First-principles data

DFT (r2SCAN) gives an O atom (bonded to 2 In and 1 Ga; 2.52 Å from the defect) at an O vacancy holding one H (charge +1; as H on metal; the missing O was bonded to 2 In and 1 Ga; nearest metals Ga at 1.6 Å, In at 2.1 Å, In at 2.9 Å, In at 3.1 Å and Ga at 3.2 Å) in amorphous In-Ga-Zn oxide (In:Ga:Zn = 4:2:3) (remark: such values missed their lab check; a learned potential made the glass) a C_Q(¹⁷O) of 4.54 MHz and a ηQ of 0.41.
HSE06 on r2SCAN geometries gives an O atom (bonded to 2 In and 1 Zn; 3.03 Å from the defect) at an O vacancy holding two H (charge +2; as one H on metal and a hydroxyl; the missing O was bonded to 2 In, 1 Ga and 1 Zn; nearest metals In at 2.1 Å, Zn at 2.2 Å, In at 2.2 Å, Ga at 2.4 Å and Ga at 3.7 Å) in amorphous In-Ga-Zn oxide (In:Ga:Zn = 10:1:1) (remark: such values missed their lab check; a learned potential made the glass) a C_Q(¹⁷O) of 4.85 MHz.
DFT (r2SCAN) predicts that an O atom (bonded to 1 In, 1 Ga and 1 Zn at 1.89 to 2.10 Å) (the higher in coupling of 2 such) in amorphous In-Ga-Zn oxide (In:Ga:Zn = 3:1:2) (defect-free, quenched sample 5) (remark: such values missed their lab check; a learned potential made the glass) has a C_Q(¹⁷O) of 4.76 MHz and a ηQ of 0.66.
HSE06 on r2SCAN geometries predicts that an O atom (bonded to 2 In and 2 Ga; 3.05 Å from the defect) at an O vacancy (charge 0; the missing O was bonded to 3 In; nearest metals In at 1.7 Å, In at 1.9 Å, In at 2.0 Å, Zn at 3.1 Å and Zn at 3.4 Å) in amorphous InGaZnO4 of low density (4.75 g/cm³) (remark: such values missed their lab check; a learned potential made the glass; the sign means little, as η is near 1) has a C_Q(¹⁷O) of 1.93 MHz.